Relaxed structures from a DFT study of one triplet O2 molecule in amorphous Al3O3N

They can include metastable forms, forms that only their symmetry keeps from distorting, and reference structures, such as a clean host or a free molecule. Many lattices were held, and may come from another functional. Learned potentials proposed many of the starting structures, and made any amorphous part.

A cell of the film with one added O2 (48 Al, 16 N and 50 O atoms, net moment 2 μB), relaxed in r2SCAN+rVV10:
114
Lattice="10.7766 0.1565 -0.1228 0.1554 10.5228 -0.1041 -0.1265 -0.1055 10.3936" pbc="T T T"
O 0.721 7.319 -0.033
Al 1.22 9.194 -0.03
O 10.697 2.155 0.205
N 9.78 4.843 0.546
O 1.844 0.245 0.558
N 5.895 1.491 0.729
Al 3.381 4.595 0.652
Al 10.296 6.604 0.781
Al 7.665 0.823 0.917
N 2.167 3.202 0.959
O 8.948 7.675 1.035
Al 7.239 8.292 1.032
Al 0.411 3.586 1.085
O 4.773 9.251 1.148
O 10.404 10.075 1.081
Al 5.703 3.304 1.356
N 3.182 6.327 1.473
Al 10.384 1.226 1.725
O 8.721 1.988 1.719
O 7.101 4.195 1.833
Al 4.588 7.515 1.784
O 1.904 8.706 1.832
Al 5.048 0.355 1.977
N 7.754 9.863 1.958
Al 8.863 3.924 2.063
N 6.374 7.086 2.135
Al 9.452 9.037 2.057
Al 2.322 10.349 2.244
O 3.5 1.051 2.373
O 4.381 3.713 2.407
O 0.333 6.348 2.47
Al 2.952 2.725 2.631
O 10.545 3.472 2.638
Al 1.906 7.13 2.576
Al 6.937 5.551 2.978
O 0.83 0.828 3.072
O 8.713 5.424 3.233
O 4.441 8.125 3.497
O 5.838 0.751 3.644
O 9.727 8.256 3.627
Al 7.422 10.25 3.695
Al 10.013 6.468 3.833
O 8.225 2.958 3.89
Al 6.067 7.657 3.904
O 2.766 10.055 4.131
O 7.043 3.251 4.17
N 2.115 2.837 4.293
O 2.079 7.364 4.335
Al 0.392 3.538 4.415
O 8.786 0.098 4.645
Al 1.745 0.965 4.708
N 6.199 5.974 4.686
O 0.453 5.271 4.8
Al 3.351 8.56 4.799
N 7.057 8.84 4.836
Al 8.973 8.81 5.154
Al 5.615 1.292 5.338
O 3.394 5.161 5.516
Al 1.872 6.073 5.514
O 9.127 6.852 5.633
Al 9.07 1.405 5.805
O 4.924 2.855 5.776
N 10.167 2.997 5.751
Al 3.185 3.36 5.786
O 0.463 0.648 5.903
Al 7.521 6.106 5.948
O 7.228 1.824 6.004
Al 4.849 6.015 6.106
O 4.996 10.506 6.097
N 4.208 7.829 6.342
O 2.696 1.601 6.4
Al 5.979 8.932 6.462
O 10.152 8.945 6.511
O 7.703 4.453 6.558
Al 0.995 2.228 6.871
Al 6.313 3.235 6.946
O 1.806 3.835 7.016
Al 9.354 4.021 6.978
O 6.674 7.198 7.09
O 2.302 9.723 7.147
N 1.39 6.779 7.156
Al 10.23 7.144 7.226
Al 0.54 10.105 7.228
O 9.397 0.724 7.435
O 7.395 9.735 7.373
Al 3.53 0.396 7.515
O 5.319 4.817 7.473
Al 2.731 8.05 7.618
N 10.139 5.36 7.965
Al 1.249 5.135 8.086
Al 9.079 9.622 8.161
O 6.008 1.929 8.289
O 9.036 7.828 8.432
O 0.695 1.688 8.518
O 8.867 3.148 8.546
O 4.878 10.017 8.504
Al 7.35 7.426 8.728
Al 6.461 0.029 8.84
O 0.051 9.679 8.948
O 3.283 1.56 9.033
Al 9.683 1.619 9.014
Al 5.533 5.295 9.2
Al 8.906 4.783 9.297
O 7.344 5.678 9.287
N 2.785 8.363 9.434
O 2.27 5.158 9.52
O 8.188 0.501 9.623
Al 4.833 2.19 9.558
O 4.85 6.805 9.74
Al 4.677 8.653 9.71
N 6.655 8.768 9.762
Al 1.773 1.638 10.041
N 4.847 3.916 10.201
Al 2.366 6.795 10.201

A cell of the film with one added O2 (48 Al, 16 N and 50 O atoms, net moment 2 μB), relaxed in r2SCAN+rVV10:
114
Lattice="10.7766 0.1565 -0.1228 0.1554 10.5228 -0.1041 -0.1265 -0.1055 10.3936" pbc="T T T"
O 0.796 7.266 -0.079
O 10.602 2.188 0.245
O 1.838 0.213 0.451
N 6.02 1.414 0.633
N 9.763 4.906 0.592
Al 3.447 4.516 0.704
Al 10.297 6.693 0.773
N 2.152 3.173 0.909
Al 7.902 0.735 1.007
Al 0.404 3.61 1.023
O 8.989 7.813 1
Al 7.229 8.243 1.046
O 4.755 9.18 1.101
O 9.938 10.413 1.307
Al 5.735 3.186 1.377
N 3.172 6.262 1.457
Al 4.669 7.385 1.68
O 1.906 8.713 1.709
Al 5.223 0.254 1.92
Al 10.358 1.46 1.903
O 8.632 2.087 1.948
N 7.504 9.826 2.029
Al 8.834 3.92 2.086
O 7.043 4.072 2.054
Al 2.432 10.346 2.116
O 3.621 1.01 2.22
N 6.448 6.986 2.154
Al 9.31 9.089 2.204
O 4.337 3.666 2.326
O 0.26 6.499 2.509
Al 1.916 7.126 2.496
Al 2.939 2.631 2.575
O 10.571 3.406 2.61
O 1.023 0.916 2.97
Al 6.922 5.472 3.097
O 8.709 5.242 3.362
O 4.498 8.086 3.394
O 0.333 9.341 3.524
O 5.827 0.858 3.641
O 9.223 8.06 3.648
Al 7.33 10.275 3.778
Al 9.924 6.425 3.859
Al 6.1 7.65 3.898
O 2.883 10.068 4.07
O 2.217 7.286 4.234
N 2.155 2.85 4.266
Al 0.41 3.532 4.408
O 8.902 10.579 4.571
Al 1.866 0.977 4.706
N 6.196 5.982 4.744
Al 3.438 8.533 4.695
O 0.573 8.944 4.666
O 0.45 5.276 4.757
N 6.935 8.881 4.922
Al 5.618 1.391 5.312
Al 8.81 8.767 5.255
O 3.399 5.183 5.54
Al 1.877 6.076 5.463
N 10.144 2.993 5.714
O 9.101 6.823 5.734
Al 9.009 1.429 5.795
O 4.939 2.945 5.759
Al 3.195 3.391 5.77
O 0.526 0.667 5.868
O 7.257 1.955 5.853
Al 7.484 6.117 6.029
Al 4.84 6.047 6.128
O 4.857 0.085 6.2
N 4.199 7.868 6.304
O 2.723 1.629 6.389
Al 5.92 9.015 6.544
O 7.709 4.477 6.613
O 10.063 8.958 6.57
Al 0.988 2.227 6.847
Al 6.33 3.281 6.924
O 1.779 3.842 6.955
Al 9.368 4.027 6.973
N 1.378 6.797 7.098
O 6.643 7.231 7.151
O 2.296 9.765 7.178
Al 0.521 10.127 7.207
Al 10.228 7.139 7.256
O 9.441 0.753 7.426
O 7.422 9.762 7.418
Al 3.561 0.416 7.498
O 5.316 4.875 7.513
Al 2.729 8.067 7.532
N 10.172 5.351 7.981
Al 1.276 5.138 8.05
O 6.056 1.956 8.225
Al 9.102 9.629 8.189
O 4.93 9.946 8.428
O 0.714 1.724 8.528
O 9.069 7.821 8.493
O 8.887 3.164 8.558
Al 7.388 7.436 8.748
Al 6.504 0.031 8.937
O 0.094 9.645 8.947
O 3.357 1.543 9.017
Al 9.695 1.639 9.031
Al 8.929 4.797 9.308
Al 5.559 5.291 9.254
O 7.363 5.692 9.316
O 2.354 5.098 9.441
N 2.859 8.271 9.35
Al 4.921 2.185 9.528
O 8.251 0.486 9.625
Al 4.715 8.626 9.699
N 6.665 8.741 9.778
Al 1.832 1.638 9.996
O 4.867 6.761 9.958
N 4.919 3.88 10.225
Al 2.453 6.7 10.152
Al 1.296 9.013 10.187

A cell of the film with one added O2 (48 Al, 16 N and 50 O atoms, net moment 2 μB), relaxed in r2SCAN+rVV10:
114
Lattice="10.8304 -0.0225 -0.1457 -0.0193 10.6242 0.0151 -0.1452 0.0149 10.4436" pbc="T T T"
Al 6.697 0.959 -0.03
Al 8.271 7.06 0.015
Al 2.337 9.252 0.027
O 9.343 3.284 0.08
Al 9.111 10.181 0.127
Al 2.988 6.525 0.217
Al 0.501 5.558 0.448
O 9.427 8.429 0.443
Al 1.346 1.171 0.503
O 7.365 5.408 0.47
O 3.748 8.256 0.451
Al 5.783 6.243 0.633
O 6.775 2.627 0.655
O 5.412 10.611 0.706
O 1.27 7.103 0.811
N 6.649 7.898 0.796
O 8.192 0.561 1.272
Al 3.847 0.818 1.391
N 4.232 5.689 1.468
O 1.463 9.451 1.576
O 4.535 2.407 1.729
Al 0.037 8.367 1.716
Al 9.724 3.543 1.852
O 0.053 4.926 2.02
O 2.108 1.497 2.087
Al 3.95 3.995 2.21
Al 6.423 2.75 2.468
Al 6.854 8.052 2.616
O 10.033 9.672 2.646
O 3.918 10.179 2.722
O 10.665 2.498 2.942
O 10.729 7.206 2.921
Al 8.523 10.606 2.864
N 8.224 3.526 3.009
O 2.362 4.157 3.01
Al 2.455 9.186 3.042
Al 4.086 6.578 3.104
O 7.976 6.746 3.133
Al 1.149 5.885 3.236
O 5.429 4.001 3.302
Al 1.582 2.58 3.382
N 2.496 7.37 3.428
N 7.079 9.651 3.481
O 5.469 7.537 3.554
O 6.191 1.448 3.741
Al 5.341 10.403 3.763
Al 7.933 5.098 3.982
Al 9.44 7.19 4.059
O 9.327 0.744 4.335
Al 9.319 2.566 4.337
O 1.558 9.93 4.393
Al 10.587 9.981 4.373
N 4.14 5.798 4.823
O 9.396 5.632 4.87
Al 5.176 4.317 5.03
O 2.104 2.16 5.149
O 1.152 5.701 5.063
N 9.332 8.692 5.082
O 6.689 5.329 5.22
Al 2.612 6.74 5.241
Al 7.649 9.448 5.234
Al 5.661 6.861 5.332
O 10.511 3.302 5.424
N 4.373 10.438 5.393
Al 6.521 1.718 5.498
O 7.908 2.814 5.644
Al 3.662 1.487 5.85
O 6.403 8.392 5.892
N 5.045 2.756 6.142
Al 10.686 5.07 6.092
Al 2.441 9.757 6.055
N 7.06 0.187 6.396
Al 0.914 2.567 6.544
N 2.785 7.994 6.584
O 0.619 9.775 6.616
O 3.112 4.874 6.698
Al 10.083 8.578 6.696
Al 5.505 9.729 6.779
O 5.308 6.602 7.063
O 2.869 0.602 7.219
N 10.711 6.942 7.239
Al 8.1 3.45 7.284
O 9.316 4.68 7.397
O 1.105 4.03 7.542
O 0.242 1.536 7.787
O 3.655 4.863 7.838
O 9.389 9.748 7.825
Al 8.094 0.324 7.878
Al 1.498 7.679 7.917
Al 4.137 7.559 8.041
Al 5.144 2.971 8.093
O 8.598 2.023 8.249
Al 6.336 5.923 8.283
Al 9.426 6.182 8.27
N 6.691 4.072 8.411
Al 0.219 10.483 8.392
N 4.767 9.32 8.479
O 7.815 6.88 8.619
Al 3.824 0.638 8.791
O 5.544 1.391 8.834
O 3.478 2.715 8.752
O 2.7 6.941 8.919
O 1.2 9.083 9.006
Al 2.01 3.681 9.059
Al 10.129 2.169 9.269
O 5.111 6.46 9.435
O 7.548 10.442 9.486
N 10.471 0.465 10.003
O 9.687 5.996 9.985
O 0.892 2.731 10.068
Al 7.502 3.841 10.167
N 2.757 0.393 10.275
O 1.906 4.984 10.251
Al 5.208 9.003 10.342

A cell of the film with one added O2 (48 Al, 16 N and 50 O atoms, net moment 2 μB), relaxed in r2SCAN+rVV10:
114
Lattice="10.8304 -0.0225 -0.1457 -0.0193 10.6242 0.0151 -0.1452 0.0149 10.4436" pbc="T T T"
Al 6.545 1.012 -0.062
O 9.261 3.376 0.007
Al 8.17 7.061 -0.008
O 3.643 3.194 0.115
Al 2.231 9.169 0.081
Al 8.97 10.22 0.127
Al 2.873 6.467 0.264
O 3.649 8.145 0.315
O 7.276 5.422 0.424
O 9.277 8.466 0.435
Al 0.366 5.634 0.454
O 5.311 10.515 0.549
O 6.681 2.674 0.614
Al 5.694 6.204 0.606
O 0.552 2.59 0.67
O 1.196 7.194 0.735
N 6.567 7.859 0.808
Al 1.22 0.94 0.853
O 8.013 0.58 1.272
N 4.158 5.583 1.414
Al 3.836 0.652 1.467
Al 10.708 8.455 1.544
O 1.385 9.478 1.628
Al 10.081 3.346 1.721
O 4.688 2.094 2.006
Al 4.039 3.782 2.125
O 0.108 4.985 2.058
O 2.22 1.231 2.333
Al 6.574 2.686 2.476
Al 6.795 7.972 2.621
O 9.916 9.804 2.557
O 3.987 9.939 2.708
Al 8.365 0.06 2.881
N 8.371 3.442 2.943
O 10.654 7.339 2.905
O 2.556 3.927 3.026
Al 4.046 6.37 3.121
O 7.979 6.714 3.098
Al 2.436 9.113 3.076
O 5.54 3.992 3.203
Al 1.034 6.034 3.231
O -0.012 2.503 3.281
N 2.489 7.292 3.375
Al 1.732 2.468 3.511
O 5.437 7.363 3.526
N 7.032 9.551 3.501
O 6.413 1.353 3.752
Al 5.34 10.371 3.785
Al 7.956 5.022 3.89
Al 9.389 7.189 4.08
Al 10.512 10.026 4.248
O 9.269 0.751 4.336
Al 9.411 2.577 4.35
O 1.484 9.841 4.402
O 9.389 5.606 4.834
N 4.073 5.672 4.868
Al 5.179 4.246 4.959
O 1.088 5.754 5.002
O 6.695 5.271 5.139
N 9.35 8.725 5.075
Al 2.605 6.679 5.222
Al 7.625 9.384 5.247
O 2.148 2.124 5.312
Al 5.632 6.756 5.296
N 4.325 10.41 5.389
Al 6.642 1.704 5.493
O 10.513 3.248 5.585
O 7.984 2.82 5.66
Al 3.728 1.471 5.931
O 6.351 8.326 5.878
N 5.137 2.688 6.059
Al 10.684 5.086 6.056
Al 2.43 9.78 6.054
N 7.048 0.14 6.411
N 2.779 7.982 6.556
Al 1.012 2.673 6.696
Al 10.138 8.701 6.683
Al 5.485 9.685 6.745
O 0.684 9.918 6.712
O 5.276 6.48 7.026
N 10.684 7.039 7.223
O 2.967 0.623 7.333
Al 8.26 3.448 7.293
O 1.271 4.351 7.286
O 9.401 4.748 7.408
Al 8.144 0.366 7.849
O 9.438 9.83 7.825
Al 1.486 7.69 7.867
Al 5.235 3.091 7.952
Al 4.149 7.463 7.974
O 0.513 1.756 8.146
O 8.76 2 8.21
O 3.89 4.107 8.196
Al 9.391 6.27 8.246
Al 6.325 5.867 8.261
N 6.815 4.053 8.361
N 4.743 9.241 8.447
Al 2.383 4.798 8.529
Al 0.29 10.563 8.478
O 7.752 6.915 8.578
O 2.668 6.631 8.738
Al 3.855 0.318 8.871
O 5.228 1.539 8.883
O 1.248 9.039 8.995
O 5.101 6.528 9.388
O 7.457 10.569 9.428
Al 10.161 2.168 9.51
O 2.57 2.757 9.868
O 9.584 6.085 9.985
N 10.431 0.352 10.056
O 1.647 5.017 10.133
Al 7.461 3.869 10.153
N 2.673 0.318 10.349
Al 5.166 8.869 10.298

A cell of the film with one added O2 (48 Al, 16 N and 50 O atoms, net moment 2 μB), relaxed in r2SCAN+rVV10:
114
Lattice="10.8304 -0.0225 -0.1457 -0.0193 10.6242 0.0151 -0.1452 0.0149 10.4436" pbc="T T T"
Al 6.655 0.958 -0.006
Al 8.23 7.092 0.023
O 9.367 3.289 0.076
Al 2.274 9.268 0.065
Al 9.119 10.247 0.124
O 3.628 3.39 0.284
Al 2.929 6.548 0.252
Al 1.409 1.266 0.401
O 3.692 8.259 0.421
O 9.396 8.487 0.438
O 7.332 5.392 0.452
Al 0.402 5.665 0.499
O 6.767 2.616 0.673
Al 5.747 6.202 0.663
O 5.393 10.542 0.658
O 1.209 7.2 0.802
N 6.628 7.863 0.844
O 8.16 0.55 1.298
Al 3.854 0.749 1.412
N 4.185 5.709 1.502
O 1.452 9.482 1.624
Al -0.005 8.425 1.742
Al 9.741 3.532 1.858
O 2.145 1.536 2.005
O 4.652 2.191 2.043
O 0.041 4.946 2.05
Al 3.965 3.908 2.161
Al 6.459 2.709 2.519
Al 6.822 7.989 2.663
O 10.003 9.687 2.665
O 3.931 10.109 2.728
O 10.694 2.469 2.918
O 10.712 7.227 2.925
Al 8.476 10.593 2.899
N 8.251 3.51 3.017
O 2.39 4.119 2.998
O 7.979 6.711 3.146
Al 2.46 9.135 3.059
Al 4.07 6.476 3.179
O 5.475 4.04 3.26
Al 1.137 5.906 3.257
Al 1.612 2.556 3.358
N 2.495 7.331 3.449
N 7.06 9.585 3.515
O 5.462 7.441 3.611
O 6.342 1.385 3.78
Al 5.349 10.396 3.773
Al 7.921 5.072 4
Al 9.434 7.172 4.08
O 9.326 0.738 4.349
Al 9.343 2.55 4.327
O 1.558 9.91 4.39
Al 10.582 9.983 4.381
O 9.368 5.629 4.912
N 4.073 5.701 4.901
Al 5.152 4.265 5.011
O 2.142 2.125 5.135
O 1.113 5.724 5.061
N 9.337 8.679 5.105
O 6.673 5.27 5.24
Al 2.599 6.695 5.277
Al 7.632 9.365 5.261
O 10.531 3.315 5.381
Al 5.616 6.769 5.371
N 4.366 10.395 5.399
Al 6.6 1.683 5.513
O 7.96 2.798 5.656
Al 3.698 1.462 5.862
O 6.389 8.3 5.944
Al 2.447 9.737 6.042
N 5.105 2.693 6.087
Al 10.695 5.075 6.094
N 7.061 0.129 6.416
Al 0.959 2.618 6.487
N 2.786 7.979 6.601
O 0.634 9.796 6.607
Al 10.106 8.589 6.712
Al 5.508 9.667 6.759
O 5.243 6.452 7.093
O 2.926 0.608 7.267
Al 8.137 3.469 7.274
N 10.709 6.96 7.273
O 1.161 4.167 7.372
O 9.37 4.673 7.443
O 0.273 1.575 7.717
O 9.425 9.766 7.844
Al 8.134 0.329 7.861
Al 1.509 7.652 7.943
Al 5.174 3.021 7.995
Al 4.129 7.47 8.044
O 8.627 2.027 8.217
O 3.525 3.576 8.206
Al 6.34 5.899 8.315
Al 9.407 6.205 8.281
N 6.737 4.058 8.396
Al 0.262 10.522 8.359
N 4.788 9.25 8.473
O 7.791 6.904 8.607
Al 3.908 0.319 8.776
O 5.33 1.465 8.873
Al 1.955 3.93 8.941
O 2.707 6.835 8.9
O 1.228 9.096 8.99
Al 10.155 2.209 9.213
O 5.137 6.529 9.454
O 7.544 10.527 9.472
O 0.963 2.776 9.886
N 10.503 0.522 9.981
O 9.605 6.045 10.015
O 4.494 3.893 10.086
N 2.785 0.39 10.242
Al 7.506 3.826 10.173
O 1.727 5.097 10.227
Al 5.197 8.906 10.362

A cell of the film with one added O2 (48 Al, 16 N and 50 O atoms, net moment 2 μB), relaxed in r2SCAN+rVV10:
114
Lattice="10.8304 -0.0225 -0.1457 -0.0193 10.6242 0.0151 -0.1452 0.0149 10.4436" pbc="T T T"
Al 6.167 1.22 -0.072
O 9.558 3.385 0.046
Al 8.186 7.188 0.056
Al 2.075 8.965 0.106
Al 8.93 10.54 0.332
Al 0.452 5.93 0.425
O 3.619 8.013 0.385
Al 1.397 1.147 0.471
O 7.491 5.389 0.468
O 6.978 2.692 0.562
O 0.91 7.575 0.635
O 9.14 8.716 0.572
O 5.333 10.403 0.575
Al 5.887 6.009 0.775
N 6.511 7.77 0.871
O 4.788 2.083 1.191
Al 3.808 0.618 1.294
N 4.281 5.361 1.475
Al 10.67 8.587 1.615
O 8.189 0.872 1.698
O 1.394 9.603 1.683
Al 10.051 3.553 1.828
O 0.174 5.088 1.946
O 2.293 1.567 1.964
Al 4.524 3.565 2.08
Al 7.157 2.49 2.381
Al 6.709 7.967 2.688
O 3.938 10.098 2.714
O 9.999 9.785 2.793
O 10.504 7.326 2.907
N 8.597 3.516 2.991
O 6.032 3.895 3.037
Al 3.959 6.388 2.988
Al 2.429 9.171 3.038
O 0.133 2.486 3.08
Al 8.476 10.588 3.137
O 7.834 6.67 3.171
Al 0.912 6.107 3.277
N 2.419 7.315 3.32
Al 1.937 2.485 3.45
O 3.76 3.011 3.609
O 1.762 4.42 3.628
O 5.313 7.364 3.594
N 7.005 9.544 3.568
O 6.372 1.398 3.745
Al 5.336 10.443 3.769
Al 7.809 4.946 3.933
Al 9.261 7.173 4.117
Al 9.561 2.575 4.3
O 1.562 9.896 4.392
O 9.393 0.793 4.498
Al 10.598 10.011 4.529
Al 5.021 4.016 4.699
N 4.015 5.64 4.75
O 2.215 4.468 4.936
O 9.254 5.614 4.914
N 9.23 8.683 5.149
O 6.523 5.175 5.154
O 0.924 6.109 5.183
Al 2.573 6.832 5.154
O 2.029 1.965 5.272
Al 7.538 9.332 5.338
Al 5.599 6.681 5.364
N 4.361 10.435 5.38
Al 6.59 1.712 5.521
O 10.549 3.409 5.473
O 7.943 2.843 5.605
Al 3.69 1.478 5.854
O 6.268 8.273 5.954
Al 2.371 9.839 6.029
N 5.067 2.71 6.128
Al 10.575 5.157 6.163
N 7.029 0.144 6.481
N 2.713 8.063 6.487
O 0.496 9.856 6.534
Al 0.939 2.644 6.582
Al 9.991 8.645 6.765
Al 5.456 9.719 6.759
O 5.136 6.415 7.097
Al 8.106 3.49 7.231
O 2.892 0.56 7.253
N 10.591 7 7.284
O 1.16 4.181 7.487
O 9.291 4.739 7.475
O 0.301 1.576 7.818
Al 4.008 7.583 7.787
Al 1.429 7.638 7.858
O 9.327 9.809 7.928
Al 8.062 0.421 7.988
Al 5.087 3.094 8.022
O 8.684 2.105 8.205
Al 6.216 5.846 8.347
Al 9.276 6.278 8.295
N 6.729 4.053 8.39
N 4.74 9.189 8.442
Al 0.172 10.526 8.458
O 7.636 6.928 8.641
O 3.661 3.771 8.704
O 2.715 6.801 8.685
Al 3.764 0.218 8.776
O 5.117 1.464 8.813
O 1.167 9.075 8.882
Al 1.992 3.934 9.046
Al 10.235 2.256 9.242
O 7.445 0.249 9.638
O 5.023 6.218 9.603
O 1.084 2.729 9.99
O 9.576 6.209 10.006
N 10.413 0.566 10.074
Al 7.699 3.877 10.087
N 2.664 0.149 10.229
O 1.774 5.22 10.26
Al 3.293 6.222 10.3
Al 5.09 8.79 10.354

A cell of the film with one added O2 (48 Al, 16 N and 50 O atoms, net moment 2 μB), relaxed in r2SCAN+rVV10:
114
Lattice="10.8304 -0.0225 -0.1457 -0.0193 10.6242 0.0151 -0.1452 0.0149 10.4436" pbc="T T T"
Al 6.607 0.928 -0.05
Al 8.246 7.072 0.045
Al 5.307 8.784 -0.048
O 9.52 3.292 0.08
Al 2.155 8.985 0.139
Al 9.054 10.286 0.142
O 3.688 8.037 0.351
Al 1.437 1.126 0.482
O 6.931 2.591 0.507
O 7.629 5.354 0.468
Al 0.502 5.873 0.461
O 9.264 8.545 0.509
O 1.027 7.508 0.724
O 5.427 10.43 0.673
N 6.553 7.694 0.869
Al 5.988 5.832 0.993
O 8.095 0.558 1.324
Al 3.928 0.737 1.331
O 4.777 2.273 1.646
N 4.094 5.548 1.64
Al 10.726 8.553 1.619
O 1.404 9.637 1.664
Al 9.843 3.579 1.857
O 2.259 1.611 2.036
O 0.022 5.095 1.992
Al 6.606 2.757 2.292
O 5.943 4.504 2.348
Al 4.1 3.756 2.357
Al 6.729 8.034 2.665
O 9.97 9.807 2.72
O 3.931 10.192 2.734
O 2.273 4.581 2.802
Al 8.445 0.035 2.923
O 10.672 2.352 2.905
O 10.548 7.359 2.932
N 8.32 3.512 2.995
Al 2.424 9.283 3.065
Al 0.976 6.143 3.238
Al 3.954 6.535 3.217
O 7.856 6.743 3.192
N 2.405 7.469 3.419
N 6.989 9.643 3.518
Al 1.538 2.077 3.555
O 5.377 7.445 3.608
O 6.316 1.549 3.735
O 1.581 3.901 3.733
Al 5.332 10.538 3.776
Al 7.771 5.053 3.932
O 4.054 3.15 4.004
Al 9.304 7.18 4.12
O 1.509 10.136 4.34
O 9.26 0.777 4.423
Al 9.3 2.582 4.37
Al 10.508 10.031 4.464
O 9.217 5.614 4.917
N 3.927 5.808 4.975
O 6.414 5.136 5.074
O 0.952 5.953 5.061
N 9.243 8.696 5.127
Al 4.786 4.2 5.203
Al 2.468 6.854 5.239
O 1.987 1.924 5.33
Al 7.551 9.392 5.263
O 10.508 3.342 5.43
Al 5.557 6.738 5.379
N 4.367 10.519 5.398
Al 6.52 1.783 5.538
O 7.927 2.842 5.665
Al 3.704 1.568 5.896
O 6.283 8.325 5.931
Al 2.363 9.932 6.039
Al 10.61 5.124 6.078
N 7.044 0.185 6.41
N 5.08 2.731 6.374
N 2.675 8.146 6.517
O 0.527 9.878 6.518
Al 0.891 2.631 6.598
Al 10.052 8.617 6.713
Al 5.49 9.765 6.757
O 5.235 6.47 7.195
N 10.657 6.981 7.241
O 2.933 0.606 7.317
Al 8.134 3.468 7.291
O 9.353 4.697 7.436
O 1.228 4.144 7.459
Al 4.03 7.65 7.737
O 0.272 1.568 7.825
Al 8.136 0.367 7.858
Al 1.469 7.631 7.911
O 9.406 9.773 7.872
O 8.671 2.047 8.247
Al 5.168 3.006 8.244
Al 9.342 6.237 8.259
N 6.783 4.039 8.437
Al 0.234 10.503 8.423
Al 6.247 5.822 8.46
N 4.787 9.209 8.457
O 2.809 6.782 8.667
O 7.702 6.878 8.652
Al 3.858 0.254 8.823
O 3.677 3.605 8.841
O 1.228 9.069 8.932
O 5.303 1.37 8.961
Al 2.013 3.889 9.062
Al 10.231 2.194 9.284
O 7.533 10.532 9.454
O 5.083 5.936 9.79
O 9.692 6.133 9.943
N 10.493 0.486 10.036
O 1.064 2.715 10.013
Al 7.694 3.815 10.105
N 2.769 0.205 10.295
O 1.846 5.2 10.278
Al 3.364 6.245 10.298

A cell of the film (48 Al, 16 N and 48 O atoms), relaxed in r2SCAN+rVV10:
112
Lattice="10.8304 -0.0225 -0.1457 -0.0193 10.6242 0.0151 -0.1452 0.0149 10.4436" pbc="T T T"
Al 6.657 0.959 -0.034
Al 8.243 7.085 0.013
O 9.39 3.293 0.073
Al 2.278 9.247 0.059
Al 9.12 10.238 0.111
Al 2.939 6.515 0.234
Al 1.404 1.247 0.405
O 3.699 8.235 0.419
O 9.4 8.478 0.437
O 7.351 5.391 0.459
Al 0.416 5.643 0.502
O 6.798 2.618 0.646
Al 5.765 6.199 0.645
O 5.4 10.552 0.67
O 1.213 7.19 0.788
N 6.632 7.862 0.832
O 8.172 0.547 1.285
Al 3.85 0.792 1.368
N 4.204 5.663 1.464
O 1.451 9.479 1.611
O 4.569 2.364 1.72
Al 0.003 8.414 1.735
Al 9.728 3.536 1.86
O 2.125 1.53 2.015
O 0.016 4.956 2.059
Al 3.94 3.951 2.18
Al 6.425 2.739 2.469
Al 6.833 8.005 2.651
O 10.012 9.681 2.664
O 3.915 10.17 2.718
O 10.677 2.484 2.935
O 10.719 7.23 2.931
Al 8.492 10.59 2.881
N 8.226 3.514 3.014
O 2.359 4.137 2.993
Al 2.458 9.158 3.048
Al 4.07 6.484 3.153
O 7.981 6.724 3.152
O 5.402 3.976 3.3
Al 1.135 5.902 3.253
Al 1.595 2.56 3.359
N 2.501 7.344 3.428
N 7.054 9.612 3.505
O 5.461 7.451 3.579
O 6.203 1.426 3.748
Al 5.33 10.394 3.772
Al 7.927 5.08 4.003
Al 9.441 7.174 4.083
O 9.316 0.74 4.341
Al 9.335 2.556 4.338
O 1.556 9.911 4.389
Al 10.58 9.984 4.381
O 9.375 5.626 4.915
N 4.071 5.72 4.88
Al 5.129 4.271 5.043
O 2.139 2.129 5.13
O 1.121 5.727 5.059
N 9.33 8.684 5.102
O 6.661 5.275 5.218
Al 2.6 6.712 5.261
Al 7.628 9.383 5.251
O 10.531 3.312 5.407
Al 5.613 6.779 5.354
N 4.353 10.396 5.403
Al 6.546 1.702 5.504
O 7.933 2.794 5.648
Al 3.687 1.467 5.873
O 6.381 8.31 5.925
Al 2.444 9.738 6.043
N 5.065 2.72 6.15
Al 10.715 5.074 6.103
N 7.047 0.144 6.4
Al 0.972 2.618 6.507
N 2.784 7.978 6.6
O 0.632 9.792 6.605
Al 10.101 8.584 6.709
Al 5.501 9.667 6.761
O 5.247 6.45 7.08
O 2.92 0.62 7.275
Al 8.143 3.453 7.274
N 10.707 6.949 7.258
O 1.251 4.148 7.392
O 9.394 4.649 7.446
O 0.271 1.569 7.721
O 9.418 9.762 7.835
Al 8.124 0.328 7.853
Al 1.506 7.64 7.936
Al 4.127 7.453 8.046
Al 5.166 3.026 8.095
O 8.634 2.017 8.219
Al 6.338 5.884 8.304
Al 9.412 6.189 8.274
N 6.759 4.056 8.405
Al 0.259 10.513 8.36
N 4.78 9.241 8.474
O 7.795 6.887 8.6
O 3.674 3.564 8.715
Al 3.912 0.329 8.778
O 5.383 1.417 8.867
O 2.694 6.801 8.89
Al 2.031 3.915 8.994
O 1.225 9.079 8.985
Al 10.175 2.205 9.209
O 5.134 6.503 9.444
O 7.545 10.503 9.464
O 0.985 2.758 9.899
N 10.504 0.511 9.975
O 9.624 6.037 10.004
N 2.779 0.372 10.234
Al 7.535 3.832 10.163
O 1.772 5.039 10.322
Al 5.197 8.916 10.364
